- amorphous porous organosilicate (SiCOH) with a 2:3 molar ratio of methyl groups to silicon (Si27C18O45H54 structural model), reaction Si-CH3 + NH3 → Si-NH2 + CH4 of one molecule with one Si-CH3 bond, single typical site: bond length 1.83 Å, Si under attack with 3 O and 1 C neighbors, departing C with 3 H and 1 Si neighbors and angles to the bond of 110°, 110° and 112°: r2SCAN on r2SCAN+rVV10 geometries (remark: the same calculation in r2SCAN+rVV10 missed its lab check on reaction energies; the glass is a bond-switching model) energy change on reaction (starting from the free gas and the empty glass, by-product lost to the gas phase, negative if energetically favoured) -0.70 eV
- aqueous-phase Si–H hydrolysis by H2O in the SiH(SiH3)2-H cluster model of Si, 1 further explicit water, in pure water, direct path with no adduct: PBE0-D3(BJ)/SMD//B3LYP-D4 (remark: this method missed its lab check) Gibbs free energy of the reactant complex relative to the separated reactants at 25 °C 18.5 kJ mol⁻¹, ΔG(separated reactants → TS) at 25 °C for Si–H rupture accompanied by Si–O formation and 2 H transfers 152.5 kJ mol⁻¹, Gibbs free energy change from the separated reactants to the product complex at 25 °C -19.4 kJ mol⁻¹